First-principles data

When ZrNbTc in P4/nmm (spin-orbit: if heavy) is calculated with phonons alone in r²SCAN, at 300 K, the phonon contribution to the electrical resistivity at 300 K is 24.06 uOhm cm and the electronic mean free path ℓ at T = 300 K from r²SCAN, with any spin–orbit coupling correction included is 5.5 nm.